Crystal; Space group; Case; Method; Remark; ħ²ω_p² (Drude, E ∥ a) [eV²]; b-axis Drude plasma energy squared [eV²]; Squared Drude plasma frequency (ħω_p)² along c [eV²]
Lu2Ni2In; Cmmm; with the a axis shorter than b; r²SCAN + spin-orbit coupling; not checked against measurements; 29.5; 8.24; 27.6